Computed values

crystal	symmetry	case	functional	result
tetragonal Mn2Al2PbGe	P4mm	-	GGA-PBE	density of states within about 0.4 eV of the Fermi energy 0.510 states/eV per atom; spin polarisation in the vicinity of the Fermi level -31.22 %; largest single-site spin moment (m_max) 2.105 μB
orthorhombic Ga4AsBi3	Amm2	Ge incorporated on the As sublattice (Ge_As), sublattice concentration 1/4	GGA-PBE	density of states within about 0.4 eV of the Fermi energy 0.178 states/eV per atom